{"formula": "Cr2 O6 Pd1", "sg": "P2/m", "xc": "r2SCAN", "shear modulus G [GPa]": 118, "modulus of elasticity [GPa]": 302}
{"formula": "Be1 Hg1 O2", "sg": "P1", "xc": "r2SCAN+rVV10", "shear modulus G [GPa]": 36, "modulus of elasticity [GPa]": 93}
{"formula": "Ag11 Be1 Mg4", "sg": "Cmcm", "xc": "r2SCAN", "shear modulus G [GPa]": 28, "modulus of elasticity [GPa]": 77}
{"formula": "Al1 Ir2 Mg2", "sg": "I4/mmm", "xc": "r2SCAN", "shear modulus G [GPa]": 83, "modulus of elasticity [GPa]": 198}
{"formula": "Gd3 H1 K3 N1 O5", "sg": "Cm", "xc": "r2SCAN", "shear modulus G [GPa]": 47, "modulus of elasticity [GPa]": 119}
{"formula": "In9 Rh1 Te8", "sg": "R-3", "xc": "r2SCAN+rVV10", "shear modulus G [GPa]": 16, "modulus of elasticity [GPa]": 42}
{"formula": "KAg3Ru2(SO4)6", "sg": "P-1", "xc": "r2SCAN", "shear modulus G [GPa]": 14, "modulus of elasticity [GPa]": 37}
{"formula": "Zr3TiC4", "sg": "R-3m", "xc": "r2SCAN", "shear modulus G [GPa]": 171, "modulus of elasticity [GPa]": 414}
{"formula": "Hf1 O6 Sn4", "sg": "P-421c", "xc": "r2SCAN", "shear modulus G [GPa]": 15, "modulus of elasticity [GPa]": 39}
{"formula": "Ni12Zn9Sn2Ge", "sg": "P-3m1", "xc": "r2SCAN", "shear modulus G [GPa]": 34, "modulus of elasticity [GPa]": 96}
{"formula": "Rb8Hg4InSn2VTe16", "sg": "P-42m", "xc": "r2SCAN+rVV10", "shear modulus G [GPa]": 12, "modulus of elasticity [GPa]": 30}
{"formula": "Sc3TiRh4SbTe3", "sg": "P-43m", "xc": "r2SCAN+rVV10", "shear modulus G [GPa]": 57, "modulus of elasticity [GPa]": 150}
{"formula": "Sc5ZnSb3", "sg": "P63/mcm", "xc": "r2SCAN+rVV10", "shear modulus G [GPa]": 49, "modulus of elasticity [GPa]": 122}
{"formula": "LaAgSe", "sg": "Pnma", "xc": "r2SCAN", "shear modulus G [GPa]": 19, "modulus of elasticity [GPa]": 50}
{"formula": "Li3Y7Ge2S8", "sg": "P-1", "xc": "r2SCAN", "shear modulus G [GPa]": 43, "modulus of elasticity [GPa]": 104}
{"formula": "B26 Li2 Sr3", "sg": "Pbam", "xc": "r2SCAN", "shear modulus G [GPa]": 116, "modulus of elasticity [GPa]": 277}
{"formula": "H1 S1 Ta2", "sg": "P4/nmm", "xc": "r2SCAN+rVV10", "shear modulus G [GPa]": 65, "modulus of elasticity [GPa]": 169}
{"formula": "Cu1 Gd1 Hg30 S24 Se8", "sg": "Cm", "xc": "r2SCAN+rVV10", "shear modulus G [GPa]": 12, "modulus of elasticity [GPa]": 33}
{"formula": "Eu2 Hf7 N11", "sg": "C2/m", "xc": "r2SCAN", "shear modulus G [GPa]": 125, "modulus of elasticity [GPa]": 310}
{"formula": "Ga1 Mg1 Pd2", "sg": "P4/mmm", "xc": "r2SCAN", "shear modulus G [GPa]": 34, "modulus of elasticity [GPa]": 94}
{"formula": "orthorhombic BeSiN2", "sg": "Pna21", "xc": "r2SCAN", "shear modulus G [GPa]": 187, "modulus of elasticity [GPa]": 444}
{"formula": "Rh2Ge3Te3", "sg": "P-1", "xc": "r2SCAN+rVV10", "shear modulus G [GPa]": 53, "modulus of elasticity [GPa]": 134}
{"formula": "Ba2 Mg2 Sb2 Te1", "sg": "R-3m", "xc": "r2SCAN+rVV10", "shear modulus G [GPa]": 25, "modulus of elasticity [GPa]": 61}
{"formula": "Cu1 Hf2 N4 Sc1", "sg": "P63/mmc", "xc": "r2SCAN", "shear modulus G [GPa]": 67, "modulus of elasticity [GPa]": 181}